First-principles data

PET-OMat-S (machine-learned potential) gives cobalt disilicide [Pnnm] a relative energy E_rel (reference: I4/mcm structure) of 130.7 meV per atom.
PBEsol predicts that Sc3Fe2RuSi3 [Amm2] (-1.2% biaxial strain in the (001) plane) has a net spin moment of 0.06 Bohr magnetons per atom.
HSE06 predicts that FrKMnF5 [Pmmm] has an orientationally averaged effective hole mass (harmonic average) of 2.603 m_e, a shear modulus (VRH average) of 8.54 GPa, an aggregate Young's modulus Y (VRH) of 22.67 GPa, a largest local spin magnetic moment μ_spin of 3.462 μ_B, a νH of 0.328 and an aggregate compressional wave velocity VP of 2.826 km/s.
optB88-vdW predicts that pyrochlore-type scandium disilicate (remark: doubtful: it includes the strain energy of another functional's geometry) has a ΔEf of -3.38 eV/atom.
PBEsol predicts that Ga₄AlBP₄Sb₂ [Cm] has an orientationally averaged effective hole mass (harmonic average) of 0.181 m_e.
PBEsol predicts that Ti2Co3Al2 [R3m] (remark: doubtful: two programs disagree under PBEsol) has a net spin moment of 0.22 Bohr magnetons per atom.
r²SCAN-L gives CoPt4 [I4/mmm] (spins alternating (101) planes) a net spin moment of 0.00 Bohr magnetons per atom.
rSCAN gives a sheet of In3GaTe4 (+0.75% uniaxial strain along a shortest lattice vector) (remark: doubtful) an electron affinity of 4.12 eV.
HSE06 predicts that the Sr-Ag-Pb compound SrAgPb [P6̄2m] has a calculated band gap Eg of 0.00 eV.
GW (G0W0 from PBEsol) predicts that tellurium [Pm3̄m] (at 3 GPa) has a D(E) averaged from about 0.2 eV below to about 0.2 eV above EF of 0.533 states/eV per atom and an average electron speed at the Fermi level of 16.16 10⁵ m/s.
PBEsol predicts that the Sr-Pd-Ga compound SrPdGa [P6̄2m] has an incompressibility of 64 GPa.
r2SCAN predicts that In₄Al₃P₄As₃ [R3m] has a mass per unit volume of 4.312 g/cm³, an average nearest-neighbor distance of 2.459 Å, a cell length a of 4.103 Å, a length of lattice vector c of 70.43 Å and a mean bond length between the As site and its 4 nearest neighbours of 2.534 Å.